formula	case	theory	remark	recoil ejection threshold [eV]	threshold recoil energy divided by the unrelaxed removal energy
HCl-dosed hydroxylated monoclinic HfO$_2$($\bar{1}$11) slab with 2.3 terminal and 2.3 bridging OH nm⁻² and 6.1 HCl nm⁻²	recoil ejection of HCl from the surface, 0 K, 1.31 nm² cell, kick of HCl as one unit along the outward surface normal, not covalently bound, Cl outermost	r2SCAN molecular dynamics	not checked against measurements	0.332	0.88